Crystal & Case & Method & Remark & Smallest-magnitude principal value of the ²⁹Si hyperfine tensor [MHz] & Median-magnitude eigenvalue of A(²⁹Si) [MHz] & Largest-magnitude principal value of the ²⁹Si hyperfine tensor [MHz] \\
\hline
diamond cubic Si & Cd at an interstitial site (Cd_i), charge +1, spin 1/2, about Td symmetry, nucleus: Si with 4 Si at 2.35 to 2.46 Å and 1 Cd at 2.80 Å, 2.8 Å from the atom with the most spin, mean of 6 alike & HSE06 & this charge is never the stable one; probably depends on the cell's size; the isotropic part lacks core polarization & -18.7 & -19.1 & -19.3 \\